Relaxed structures from a DFT study of these cases:
- Pt on Si's site with added H near the interface of SiO2 on Si(001)
- Pt on Si's site near the interface of SiO2 on Si(001)

They can include metastable forms and reference structures, such as a clean host or a free molecule. Learned potentials proposed many of the starting structures, and made any amorphous part.

A periodic cell (H7O86PtSi165, charge +1), relaxed in r2SCAN:
259
Lattice="12.1738 0 0 0 12.1738 0 -0.3008 0.1299 29.8115" pbc="T T T"
O 0.961 8.341 0.006
O 5.969 6.088 0.105
Si 9.353 11.265 0.115
O 3.802 1.408 0.215
Si 2.456 8.966 0.405
Si 2.252 0.941 0.537
O 10.406 10.099 0.48
Si 4.481 5.569 0.639
Si 11.722 7.692 0.634
Si 7.108 10.583 0.63
Si 5.282 1.94 0.695
Si 11.899 3.927 0.73
Si 7.458 6.632 0.671
Si 9.552 3.298 0.892
O 9.876 0.314 1.024
Si 2.314 11.001 1.68
Si 3.513 7.356 1.824
Si 6.105 0.098 1.923
Si 1.105 2.453 1.947
Si 7.2 8.606 1.933
Si 10.899 9.447 1.925
Si 8.407 4.98 2.037
Si 12.094 5.884 1.987
Si 4.816 3.753 2.072
Si 9.653 1.411 2.221
Si 4.163 11.582 3.143
Si 5.32 8.027 3.239
Si 0.505 10.437 3.163
Si 2.909 3.162 3.311
Si 1.758 6.66 3.259
Si 9.032 9.114 3.337
Si 7.793 0.708 3.436
Si 6.636 4.301 3.413
Si 10.238 5.573 3.39
Si 11.571 1.806 3.452
Si 1.115 8.569 4.542
Si 3.534 1.243 4.559
Si 5.984 6.197 4.643
Si 4.74 9.824 4.623
Si 10.863 3.7 4.701
Si 2.354 4.937 4.722
Si 8.431 10.985 4.677
Si 12.114 12.131 4.721
Si 7.194 2.499 4.793
Si 9.641 7.362 4.764
Si 1.769 0.634 6.013
Si 5.317 1.855 6.022
Si 0.51 4.328 6.048
Si 4.192 5.549 6.038
Si 11.512 7.993 6.02
Si 2.921 9.177 5.971
Si 6.575 10.389 6.011
Si 9.049 3.093 6.089
Si 7.788 6.754 6.066
Si 10.252 11.587 6.053
Si 5.968 0.041 7.38
Si 9.663 1.259 7.416
Si 1.133 2.477 7.369
Si 4.764 3.699 7.383
Si 8.411 4.923 7.428
Si 12.089 6.157 7.392
Si 3.554 7.372 7.377
Si 7.179 8.58 7.408
Si 10.865 9.781 7.414
Si 2.346 10.992 7.372
Si 7.805 0.658 8.733
Si 2.947 3.096 8.739
Si 1.741 6.749 8.747
Si 0.518 10.43 8.745
Si 11.496 1.898 8.763
Si 6.576 4.29 8.775
Si 10.261 5.544 8.756
Si 5.367 7.951 8.781
Si 9.016 9.174 8.757
Si 4.153 11.591 8.75
Si -0.083 0.081 10.12
Si 3.558 1.268 10.095
Si 7.227 2.477 10.119
Si 10.908 3.741 10.141
Si 2.363 4.918 10.11
Si 9.593 7.333 10.111
Si 1.103 8.583 10.07
Si 4.759 9.778 10.122
Si 8.408 11.014 10.098
Si 5.959 6.11 10.163
Si 11.43 7.988 11.408
Si 10.231 11.666 11.442
Si 1.741 0.697 11.484
Si 5.395 1.847 11.453
Si 9.065 3.123 11.468
Si 0.592 4.353 11.529
Si 7.802 6.69 11.521
Si 2.911 9.136 11.453
Si 6.584 10.396 11.466
Si 4.125 5.48 11.566
Si 10.776 9.804 12.737
Si 9.675 1.322 12.827
Si 0.026 6.29 12.805
Si 7.121 8.537 12.794
Si 2.317 10.982 12.757
Si 5.995 12.22 12.837
Si 1.209 2.52 12.914
Si 4.82 3.623 12.877
Si 8.479 4.88 12.919
Si 3.414 7.341 12.893
Si 0.46 10.346 14.048
Si 8.942 9.207 14.101
Si 4.149 11.495 14.125
Si 7.836 0.741 14.171
Si 11.509 1.918 14.207
Si 10.425 5.56 14.187
Si 5.308 7.922 14.206
Si 3.096 2.914 14.33
Si 6.614 4.217 14.292
Pt 1.775 6.467 14.348
Si 1.066 8.462 15.327
Si 9.668 7.406 15.403
Si 8.37 11.056 15.449
Si -0.101 12.165 15.421
Si 5.975 6.118 15.523
Si 10.953 3.735 15.632
Si 4.787 9.751 15.567
Si 3.612 0.996 15.653
Si 2.704 4.75 15.739
Si 7.165 2.381 15.759
Si 7.937 6.58 16.678
Si 2.811 9.236 16.736
Si 10.298 11.409 16.723
Si 11.264 8.435 16.764
Si 6.451 10.915 16.801
Si 1.776 12.179 16.824
Si 8.912 3.55 16.894
Si 0.795 4.111 16.899
Si 5.554 1.031 17.021
O 8.336 5.066 17.158
Si 4.47 5.401 17.17
H 1.125 6.379 17.165
O 10.829 9.929 17.212
O 2.195 10.654 17.277
O 0.629 5.712 17.684
H 5.138 4.301 17.929
H 10.059 12.246 17.929
O 7.833 7.596 17.952
O 3.007 8.215 18.03
O 1.312 0.667 18.241
O 6.925 10.155 18.189
O 0.934 3.255 18.276
O 11.459 7.77 18.259
O 9.257 3.076 18.427
Si 4.164 7.23 18.654
Si 7.013 8.671 18.836
O 10.522 5.358 18.901
Si 11.762 6.344 18.89
O 5.492 8.125 18.926
Si 1.581 2.004 19.094
Si 4.609 1.335 19.214
O 3.19 2.178 19.24
Si 9.724 4.108 19.591
O 4.321 12.005 19.796
O 5.617 2.129 20.203
O 0.455 6.386 20.207
O 3.732 6.723 20.159
O 7.795 8.793 20.241
O 8.485 4.716 20.403
O 0.802 1.888 20.503
O 10.793 3.376 20.512
H 2.13 11.018 20.611
O 6.11 5.747 20.775
O 8.009 1.452 21.054
O 8.719 11.125 21.13
Si 3.469 11.389 21.064
O 10.593 0.839 21.16
Si 11.55 2.15 21.224
H 2.467 7.97 21.188
Si 4.743 6.359 21.403
Si 6.574 2.036 21.506
Si 7.325 4.955 21.494
Si 8.108 9.69 21.557
Si 9.104 0.422 21.658
Si 0.565 6.975 21.721
O 4.205 10.088 21.68
O 1.748 8.061 21.822
O 6.795 3.536 22.067
O 11.336 7.679 22.064
O 3.384 0.363 22.201
O 5.093 7.706 22.208
O 4.049 5.238 22.326
O 6.717 9.848 22.348
O 9.183 9.011 22.53
Si 5.235 9.267 22.608
O 5.891 1.106 22.653
O 11.786 2.631 22.746
O 0.781 5.678 22.653
O 7.816 5.859 22.744
Si 4.36 1.149 23.218
O 3.913 2.695 23.172
O 9.984 4.567 23.206
Si 10.395 8.244 23.243
O 9.008 0.533 23.27
Si 3.896 4.239 23.594
Si 11.004 3.501 23.87
Si 8.971 5.651 23.863
O 9.77 7.029 24.118
Si 1.08 5.305 24.195
O 11.286 9.167 24.234
O 4.962 9.434 24.201
O 2.47 4.516 24.287
O 11.283 0.235 24.463
Si 9.832 0.931 24.597
O 4.251 0.46 24.685
O -0.081 4.313 24.747
O 5.057 4.514 24.693
O 10.085 2.519 24.758
O 1.13 6.672 25.035
O 1.693 12.006 24.957
O 4.801 7.055 25.132
O 8.377 5.116 25.257
Si 5.425 8.51 25.458
O 7.053 8.503 25.598
Si 0.216 12.168 25.605
Si 3.084 0.113 25.757
Si 11.174 9.394 25.847
O 9.043 0.445 25.895
Si 4.946 5.626 25.868
O 9.578 9.441 26.096
O -0.245 10.764 26.309
Si 1.111 7.387 26.484
O 2.253 8.534 26.499
O 0.308 1.334 26.555
O 11.856 8.146 26.642
Si 8.062 9.273 26.619
O 2.904 1.406 26.726
Si 7.747 5.081 26.74
O 3.308 11.014 26.723
O 3.671 5.26 26.77
O 6.281 5.759 26.757
O 7.439 10.756 26.822
O 4.811 8.976 26.886
O 7.452 3.559 27.178
Si 8.259 12.102 27.187
Si 3.316 9.49 27.255
Si 1.551 1.941 27.451
O 1.742 3.562 27.611
O 1.379 6.22 27.594
O 7.25 1.043 27.758
Si 2.471 5.017 27.814
O 8.735 5.879 27.753
O 8.16 8.474 28.018
Si 7.271 2.526 28.399
O 9.311 11.745 28.363
Si 8.734 7.157 28.786
O 3.008 9.399 28.844
O 1.261 1.225 28.878
H -0.172 4.301 29.134
O 5.878 2.63 29.238
H 6.019 10.494 29.2
O 8.546 2.804 29.348
O 3.152 5.165 29.279
O 10.261 7.433 29.323

A periodic cell (H7O86PtSi165, net moment 1 μB), relaxed in r2SCAN:
259
Lattice="12.1738 0 0 0 12.1738 0 -0.3008 0.1299 29.8115" pbc="T T T"
O 0.968 8.335 0.004
O 5.974 6.082 0.102
Si 9.358 11.258 0.117
O 3.81 1.401 0.21
Si 2.462 8.96 0.408
Si 2.261 0.933 0.54
O 10.416 10.097 0.484
Si 4.486 5.563 0.641
Si 11.729 7.686 0.638
Si 7.114 10.575 0.633
Si 5.289 1.933 0.698
Si 11.907 3.921 0.732
Si 7.463 6.627 0.674
Si 9.56 3.295 0.894
O 9.877 0.317 1.012
Si 2.321 10.993 1.683
Si 3.519 7.35 1.827
Si 6.112 0.091 1.926
Si 1.115 2.445 1.948
Si 7.205 8.599 1.937
Si 10.907 9.44 1.929
Si 8.413 4.975 2.038
Si 12.101 5.878 1.989
Si 4.823 3.747 2.072
Si 9.66 1.406 2.22
Si 4.17 11.573 3.148
Si 5.326 8.019 3.245
Si 0.513 10.428 3.168
Si 2.917 3.153 3.315
Si 1.764 6.652 3.264
Si 9.039 9.105 3.339
Si 7.802 0.701 3.436
Si 11.58 1.794 3.449
Si 6.643 4.294 3.415
Si 10.245 5.566 3.392
Si 1.122 8.56 4.548
Si 3.542 1.234 4.563
Si 5.991 6.188 4.649
Si 4.747 9.817 4.63
Si 10.873 3.688 4.698
Si 2.362 4.928 4.727
Si 8.437 10.977 4.677
Si 12.121 12.122 4.724
Si 7.202 2.491 4.794
Si 9.648 7.354 4.768
Si 1.775 0.625 6.017
Si 5.326 1.846 6.025
Si 4.198 5.539 6.045
Si 11.518 7.985 6.026
Si 2.927 9.168 5.978
Si 6.584 10.383 6.015
Si 9.062 3.082 6.086
Si 0.516 4.319 6.052
Si 7.796 6.746 6.07
Si 10.257 11.576 6.054
Si 5.974 0.034 7.387
Si 9.669 1.247 7.417
Si 1.137 2.466 7.372
Si 4.771 3.686 7.389
Si 8.427 4.911 7.423
Si 12.095 6.148 7.398
Si 3.561 7.363 7.385
Si 7.188 8.574 7.412
Si 10.87 9.773 7.421
Si 2.352 10.984 7.379
Si 7.812 0.651 8.742
Si 2.949 3.084 8.744
Si 11.497 1.887 8.766
Si 6.596 4.278 8.766
Si 10.265 5.537 8.762
Si 1.746 6.737 8.754
Si 5.378 7.944 8.783
Si 9.024 9.164 8.767
Si 0.523 10.421 8.752
Si 4.16 11.58 8.758
Si -0.079 0.073 10.129
Si 3.555 1.254 10.102
Si 7.235 2.471 10.127
Si 10.917 3.731 10.141
Si 2.371 4.904 10.115
Si 5.982 6.093 10.145
Si 9.606 7.327 10.127
Si 1.107 8.574 10.078
Si 4.755 9.765 10.132
Si 8.412 11.005 10.107
Si 11.446 7.969 11.425
Si 1.741 0.679 11.504
Si 5.393 1.844 11.455
Si 9.073 3.126 11.478
Si 0.587 4.354 11.529
Si 4.16 5.485 11.533
Si 7.806 6.686 11.525
Si 2.919 9.105 11.464
Si 6.584 10.386 11.471
Si 10.236 11.655 11.453
Si 9.678 1.319 12.832
Si 0.077 6.281 12.826
Si 7.107 8.527 12.808
Si 10.78 9.79 12.75
Si 2.299 10.947 12.774
Si 5.982 12.214 12.835
Si 1.208 2.519 12.919
Si 4.821 3.631 12.865
Si 8.496 4.89 12.938
Si 3.381 7.268 12.878
Si 8.937 9.2 14.106
Si 0.442 10.331 14.089
Si 4.133 11.491 14.129
Si 7.824 0.746 14.161
Si 11.507 1.919 14.221
Si 10.451 5.59 14.2
Si 5.268 7.909 14.191
Si 3.096 2.952 14.329
Si 6.611 4.223 14.287
Pt 1.759 6.542 14.417
Si 9.695 7.436 15.442
Si 8.348 11.06 15.434
Si -0.123 12.159 15.436
Si 5.967 6.127 15.521
Si 0.989 8.496 15.465
Si 3.598 1.022 15.63
Si 10.958 3.744 15.637
Si 4.744 9.736 15.569
Si 2.681 4.781 15.733
Si 7.161 2.386 15.755
Si 7.936 6.587 16.664
Si 10.243 11.458 16.741
Si 2.769 9.289 16.792
Si 6.424 10.905 16.78
Si 1.765 12.229 16.82
Si 8.912 3.557 16.885
Si 0.795 4.143 16.918
H 0.914 6.416 16.938
Si 11.225 8.535 16.861
Si 5.54 1.03 17.003
O 8.331 5.071 17.152
Si 4.445 5.434 17.165
O 10.693 9.993 17.347
O 2.244 10.745 17.343
O 0.565 5.771 17.62
H 9.978 0.2 17.883
O 7.817 7.592 17.95
H 5.115 4.355 17.956
O 3.011 8.295 18.101
O 1.275 0.768 18.206
O 6.911 10.155 18.175
O 0.947 3.362 18.349
O 11.4 7.816 18.34
O 9.25 3.084 18.426
Si 4.15 7.262 18.66
Si 7.009 8.675 18.827
O 10.509 5.371 18.912
Si 11.749 6.363 18.874
O 5.494 8.128 18.966
Si 1.58 2.066 19.1
Si 4.608 1.345 19.199
O 3.192 2.193 19.253
Si 9.718 4.116 19.587
O 4.326 12.018 19.8
O 5.623 2.132 20.193
O 0.463 6.353 20.186
O 3.725 6.727 20.164
O 7.805 8.807 20.227
O 8.479 4.713 20.41
O 0.807 1.908 20.514
O 10.777 3.379 20.52
H 2.139 11.01 20.608
O 6.105 5.745 20.781
O 8.014 1.457 21.056
H 2.463 7.944 21.146
O 8.724 11.131 21.141
Si 3.475 11.391 21.057
O 10.6 0.843 21.166
Si 11.55 2.16 21.223
Si 4.738 6.362 21.399
Si 6.573 2.036 21.497
Si 7.319 4.952 21.496
Si 8.118 9.689 21.547
Si 9.109 0.429 21.659
Si 0.572 6.952 21.691
O 4.22 10.097 21.681
O 1.753 8.041 21.792
O 6.787 3.534 22.072
O 11.346 7.657 22.054
O 3.378 0.358 22.205
O 5.093 7.704 22.214
O 4.047 5.24 22.328
O 6.732 9.835 22.352
O 9.199 9.006 22.514
O 5.89 1.101 22.643
O 0.792 5.666 22.642
Si 5.243 9.265 22.604
O 11.785 2.633 22.75
O 7.809 5.854 22.75
Si 4.361 1.145 23.211
O 3.916 2.692 23.172
O 9.981 4.563 23.21
Si 10.406 8.233 23.226
O 9.012 0.546 23.273
Si 3.9 4.237 23.59
Si 11.007 3.504 23.872
Si 8.969 5.649 23.862
O 9.772 7.026 24.11
Si 1.088 5.303 24.185
O 11.294 9.157 24.222
O 4.971 9.433 24.2
O 2.475 4.51 24.289
O 11.29 0.235 24.459
Si 9.841 0.934 24.598
O 4.259 0.458 24.682
O -0.078 4.321 24.746
O 5.061 4.511 24.691
O 10.097 2.521 24.771
O 1.143 6.672 25.023
O 1.701 12.002 24.953
O 4.804 7.052 25.134
O 8.382 5.119 25.261
Si 5.431 8.507 25.455
O 7.059 8.496 25.598
Si 0.223 12.163 25.6
Si 11.18 9.384 25.834
Si 3.091 12.282 25.753
O 9.057 0.441 25.897
Si 4.95 5.622 25.867
O 9.585 9.433 26.087
O -0.239 10.755 26.297
Si 1.119 7.381 26.476
O 2.26 8.528 26.498
O 0.316 1.324 26.555
O 11.863 8.138 26.631
Si 8.07 9.267 26.614
O 2.912 1.4 26.723
Si 7.751 5.078 26.743
O 3.313 11.009 26.72
O 3.677 5.252 26.769
O 6.284 5.755 26.757
O 7.448 10.752 26.814
O 4.817 8.974 26.884
O 7.456 3.555 27.178
Si 8.269 12.095 27.186
Si 3.322 9.485 27.255
Si 1.559 1.932 27.452
O 1.75 3.553 27.611
O 1.383 6.21 27.584
O 7.263 1.039 27.756
Si 2.476 5.01 27.813
O 8.738 5.876 27.756
O 8.171 8.47 28.014
Si 7.28 2.521 28.401
O 9.317 11.73 28.361
Si 8.739 7.154 28.791
O 3.013 9.393 28.842
O 1.27 1.213 28.878
H -0.167 4.294 29.135
O 5.886 2.621 29.237
H 6.028 10.488 29.2
O 8.556 2.804 29.346
O 3.156 5.163 29.277
O 10.268 7.43 29.322

A periodic cell (H7O86PtSi165, charge -1), relaxed in r2SCAN:
259
Lattice="12.1738 0 0 0 12.1738 0 -0.3008 0.1299 29.8115" pbc="T T T"
O 0.973 8.337 0.005
O 5.982 6.08 0.109
Si 9.366 11.258 0.118
O 3.821 1.401 0.211
Si 2.469 8.958 0.413
Si 2.271 0.933 0.545
O 10.429 10.102 0.484
Si 4.495 5.561 0.65
Si 11.734 7.687 0.639
Si 7.123 10.575 0.638
Si 5.298 1.933 0.705
Si 11.918 3.92 0.736
Si 7.47 6.625 0.686
Si 9.57 3.296 0.9
O 9.884 0.322 1.007
Si 2.332 10.992 1.686
Si 3.528 7.349 1.832
Si 6.123 0.091 1.93
Si 7.215 8.599 1.943
Si 10.917 9.442 1.931
Si 1.128 2.446 1.95
Si 8.424 4.974 2.045
Si 12.111 5.879 1.988
Si 4.834 3.746 2.08
Si 9.672 1.406 2.222
Si 0.524 10.427 3.17
Si 4.181 11.572 3.151
Si 2.928 3.153 3.32
Si 1.774 6.651 3.267
Si 5.336 8.019 3.251
Si 9.052 9.107 3.342
Si 7.815 0.701 3.438
Si 11.594 1.792 3.449
Si 6.655 4.293 3.421
Si 10.259 5.566 3.395
Si 3.554 1.234 4.566
Si 1.134 8.56 4.551
Si 4.758 9.817 4.634
Si 10.89 3.687 4.696
Si 2.375 4.929 4.73
Si 6.005 6.189 4.653
Si 8.452 10.979 4.68
Si -0.04 12.122 4.726
Si 7.218 2.491 4.798
Si 9.663 7.356 4.769
Si 1.788 0.623 6.02
Si 5.339 1.847 6.025
Si 4.212 5.54 6.048
Si 11.532 7.985 6.03
Si 2.939 9.168 5.981
Si 6.599 10.385 6.015
Si 9.082 3.081 6.084
Si 0.53 4.318 6.054
Si 7.813 6.747 6.071
Si 10.272 11.578 6.059
Si 5.988 0.036 7.386
Si 9.687 1.251 7.421
Si 1.152 2.466 7.374
Si 4.787 3.686 7.39
Si 8.452 4.909 7.419
Si -0.061 6.147 7.401
Si 3.574 7.364 7.388
Si 7.204 8.576 7.411
Si 10.886 9.774 7.424
Si 2.366 10.984 7.383
Si 7.826 0.655 8.74
Si 2.963 3.084 8.745
Si 11.513 1.893 8.774
Si 6.623 4.274 8.754
Si 10.286 5.538 8.766
Si 1.762 6.736 8.759
Si 5.396 7.947 8.777
Si 9.039 9.166 8.768
Si 0.539 10.42 8.758
Si 4.178 11.581 8.758
Si -0.064 0.076 10.131
Si 3.568 1.254 10.103
Si 7.251 2.472 10.129
Si 2.392 4.901 10.118
Si 6.012 6.089 10.122
Si 9.63 7.331 10.129
Si 1.129 8.576 10.084
Si 4.77 9.767 10.129
Si 8.426 11.011 10.104
Si 10.941 3.74 10.156
Si 11.469 7.972 11.431
Si 10.245 11.662 11.449
Si 1.755 0.678 11.507
Si 5.405 1.845 11.457
Si 9.087 3.13 11.481
Si 0.612 4.37 11.548
Si 4.212 5.474 11.501
Si 7.824 6.685 11.512
Si 2.952 9.087 11.463
Si 6.602 10.387 11.468
Si 10.79 9.8 12.745
Si 9.691 1.322 12.838
Si 3.418 7.219 12.843
Si 7.14 8.529 12.8
Si 2.314 10.937 12.765
Si 5.99 12.212 12.834
Si 1.218 2.517 12.929
Si 4.824 3.624 12.869
Si 8.495 4.893 12.934
Si 0.076 6.289 12.852
Si 5.297 7.893 14.146
Si 8.96 9.197 14.112
Si 0.437 10.385 14.081
Si 4.137 11.494 14.128
Si 7.829 0.75 14.162
Si 11.506 1.943 14.235
Si 10.432 5.595 14.184
Si 3.095 2.97 14.347
Si 6.615 4.217 14.284
Pt 1.765 6.675 14.428
Si 8.347 11.058 15.428
Si 5.979 6.131 15.505
Si 9.724 7.441 15.457
Si 0.91 8.575 15.493
Si 4.756 9.712 15.532
Si -0.133 12.184 15.458
Si 3.594 1.024 15.633
Si 10.977 3.781 15.632
Si 2.625 4.817 15.694
H 0.773 6.673 15.747
Si 7.178 2.388 15.764
Si 7.946 6.593 16.648
Si 2.789 9.244 16.758
Si 6.415 10.891 16.767
Si 10.226 11.462 16.753
Si 1.773 12.201 16.829
Si 8.941 3.575 16.876
Si 11.225 8.55 16.935
Si 5.543 1.022 16.996
Si 0.766 4.26 16.974
O 8.329 5.077 17.142
Si 4.418 5.444 17.111
O 2.263 10.703 17.282
O 10.636 10.003 17.39
O 0.476 5.673 17.74
H 9.948 0.229 17.872
H 5.065 4.34 17.89
O 7.812 7.597 17.933
O 3.038 8.296 18.089
O 0.961 3.205 18.217
O 6.884 10.145 18.172
O 1.333 0.632 18.283
O 9.288 3.121 18.42
O 11.394 7.829 18.392
Si 4.151 7.239 18.646
Si 7.002 8.665 18.821
Si 11.747 6.339 18.879
O 5.499 8.095 18.987
Si 1.585 2.006 19.079
O 10.383 5.503 19.065
Si 4.612 1.332 19.197
O 3.195 2.167 19.265
Si 9.697 4.151 19.609
O 4.342 12.006 19.814
O 5.622 2.126 20.196
O 0.444 6.375 20.223
O 3.708 6.707 20.151
O 7.809 8.807 20.218
O 0.796 1.91 20.497
O 10.779 3.402 20.518
O 8.404 4.601 20.45
H 2.137 10.997 20.586
O 6.073 5.721 20.805
O 8.001 1.477 21.091
O 8.699 11.144 21.125
Si 3.466 11.384 21.05
O 10.584 0.858 21.164
Si 11.544 2.176 21.204
H 2.419 7.985 21.159
Si 4.702 6.352 21.396
Si 6.546 2.03 21.515
Si 7.271 4.916 21.528
Si 8.109 9.694 21.533
Si 9.099 0.434 21.657
Si 0.555 6.951 21.713
O 4.201 10.091 21.692
O 1.76 8.017 21.862
O 6.713 3.517 22.134
O 11.34 7.672 22.095
O 3.344 0.346 22.206
O 5.065 7.692 22.217
O 4.008 5.236 22.338
O 6.718 9.82 22.338
O 9.193 9.037 22.52
O 5.86 1.072 22.642
Si 5.231 9.253 22.597
O 11.778 2.636 22.742
O 0.76 5.663 22.675
O 7.784 5.833 22.766
Si 4.333 1.13 23.208
O 3.892 2.679 23.184
O 9.984 4.582 23.216
Si 10.386 8.25 23.242
O 9.009 0.512 23.276
Si 3.876 4.227 23.594
Si 10.999 3.503 23.863
Si 8.957 5.654 23.864
O 9.729 7.048 24.119
Si 1.069 5.29 24.204
O 4.974 9.428 24.198
O 2.458 4.497 24.31
O 11.27 9.168 24.25
O 11.284 0.235 24.475
Si 9.83 0.928 24.594
O 4.24 0.444 24.682
O 10.073 2.518 24.748
O 5.041 4.503 24.694
O -0.091 4.298 24.765
O 1.686 11.995 24.969
O 1.126 6.653 25.057
O 4.805 7.048 25.134
O 8.384 5.114 25.268
Si 5.43 8.505 25.453
O 7.057 8.496 25.61
Si 0.212 12.165 25.618
Si 3.081 12.276 25.759
O 9.047 0.444 25.899
Si 4.943 5.618 25.865
Si 11.171 9.388 25.86
O 9.579 9.435 26.126
O -0.251 10.761 26.324
Si 1.111 7.377 26.497
O 2.255 8.523 26.507
O 0.31 1.329 26.569
Si 8.059 9.267 26.633
O 2.907 1.399 26.727
Si 7.749 5.078 26.746
O 11.859 8.143 26.655
O 3.305 11.006 26.73
O 3.671 5.264 26.777
O 6.278 5.745 26.757
O 7.438 10.754 26.826
O 4.814 8.972 26.881
O 7.462 3.554 27.186
Si 8.267 12.096 27.191
Si 3.32 9.481 27.258
Si 1.558 1.934 27.459
O 1.753 3.555 27.619
O 1.382 6.215 27.615
O 7.264 1.04 27.768
Si 2.477 5.013 27.826
O 8.732 5.882 27.76
O 8.152 8.471 28.034
Si 7.287 2.523 28.41
O 9.32 11.728 28.36
Si 8.737 7.155 28.8
O 3.021 9.387 28.847
O 1.277 1.213 28.884
H -0.159 4.291 29.137
O 5.894 2.626 29.245
H 6.037 10.487 29.205
O 3.166 5.156 29.286
O 10.269 7.434 29.323
O 8.565 2.805 29.351
